First-principles data

Formula; Symmetry; Case; Theory; Remark; IP [eV]
HgRbBr3; No. 12; (001) surface, 10.2 Å thick layer; DFT-HSE06; -; 7.17
Mo2SSeTe2; -; Bi substituting for Se in a sheet, 1 in 6; DFT-HSE06; doubtful; 5.56
ordered LaPtSb0.5P0.5; No. 156; (11-20) surface, 8.8 Å thick layer; SOGGA; -; 3.80
BaSe3 (barium triselenide); No. 63; (001) surface, 14.6 Å thick layer; r²SCAN+D4; -; 4.50
Cu3InO2; No. 64; (110) surface, 4.6 Å thick layer; DFT-HSE06; -; 5.22
Mg5CaP4; No. 164; (11-20) surface, 6.3 Å thick layer; DFT (LDA); -; 4.78
PtCs2H4; No. 136; (100) surface, 12.2 Å thick layer; HSE12s; -; 4.94
Al2BP3; No. 44; (100) surface, 3.6 Å thick layer; DFT (LDA); -; 5.98
ordered Mg0.5Cd0.5S; No. 59; (010) surface, 15.9 Å thick layer; DFT (LDA); -; 5.52
ordered In0.25Ga0.75Se0.75S0.25; No. 6; 2D sheet, 1L; PBEsol+D3(BJ); -; 5.90
PtSSe; No. 8; 2D sheet, 1L; HSE06+D3; doubtful; 6.25
CuYOSe; No. 129; (100) surface, 5.8 Å thick layer; DFT-PBEsol; -; 3.40
MnCa2I6; -; I-site Te (Te_{I}) in a sheet, 1/24 substitution; HLE16; doubtful; 7.62
PbCd2Se3; C2/c; (010) surface, 6.2 Å film; DFT-HSE06; -; 4.90
AlB5N6; No. 5; (100) surface, 7.9 Å thick layer; HISS; -; 8.30
CdCu2SiSe3Te; No. 8; (010) surface, 4.1 Å thick layer; HSEsol; -; 6.01
Na2KP; No. 225; (110) surface, 12.7 Å thick layer; LAK; -; 3.20
FeNaO6I; No. 149; (11-20) surface, 10.0 Å thick layer; DFT-PBEsol; -; 6.59
Bi3Te2Se2; No. 12; (110) surface, 8.3 Å thick layer; rVV10; -; 4.46
monoclinic FeAsO4; P21/c; (010) surface, 12.2 Å film; r²SCAN+rVV10; not the ground state; 7.28
ordered In0.5GaAl0.5O3; No. 148; (11-20) surface, 5.2 Å thick layer; DFT (LDA); -; 7.40
SnCdSb2; No. 122; (110) surface, 9.2 Å thick layer; DFT-r2SCAN; -; 4.80
CsBF4; Pnma; (010) surface, 8.7 Å film; DFT-HSE06; -; 9.92
BaLi2GeO4; No. 121; (100) surface, 8.1 Å thick layer; r²SCAN+D3(BJ)-ATM; -; 6.13
CrSc2H6; No. 225; (111) surface, 15.0 Å thick layer; HISS; -; 3.69
TiBr2 (titanium(II) bromide); No. 12; 2D sheet, 1L; r²SCAN+D3(BJ); -; 4.59
PtSn2Se6; No. 12; 2D sheet, 1L; optPBE-vdW; -; 5.83
hashemite (barium chromate(VI)); -; (100) surface, 13.5 Å thick layer; DFT-PBEsol; -; 5.62
Pd2S3; Pmmn; sheet, 2 layers; HISS; doubtful: this k-mesh is coarse for a metal; 6.21
Sn3S4Se2; R3; sheet, 2 layers; DFT (LDA); doubtful; 6.33
HfBa2Se4; No. 139; (100) surface, 10.2 Å thick layer; HISS; -; 5.25
CoAsTe; No. 198; (001) surface, 5.9 Å thick layer; DFT-r2SCAN; -; 4.89